Simulation summary

With PBEsol, we obtain for a neutral As-on-Cr antisite in LaCrAsS (P4/nmm) (32-atom cell) an average displacement of first-nearest-neighbor atoms away from the defect site of 0.281 Å and a largest displacement of a host atom of 0.697 Å.

Calculations on a neutral sulfur vacancy (V$_\text{S}$) (site 3 of 3) in ordered TiS$_{1.5}$Se$_{0.5}$ (P3m1) (24-atom cell) with r2SCAN+D3(BJ) yield an average displacement of first-nearest-neighbor atoms away from the defect site of 0.207 Å and a largest displacement of a host atom of 0.211 Å.

Calculations on a neutral oxygen vacancy (V$_\text{O}$) (site 5 of 6) in ordered Ta$_{1.5}$Nb$_{0.5}$O$_5$ (Amm2) (28-atom cell) with PBEsol yield an average displacement of first-nearest-neighbor atoms away from the defect site of -0.173 Å and a largest displacement of a host atom of 0.274 Å.

With PBEsol, we obtain for a neutral silicon vacancy (V$_\text{Si}$) (next to 2 Mo, 5 Si and 3 W) in ordered W$_{0.5}$Mo$_{0.5}$Si$_2$ (C2/m) (36-atom cell) an average displacement of first-nearest-neighbor atoms away from the defect site of -0.025 Å and a largest displacement of a host atom of 0.134 Å.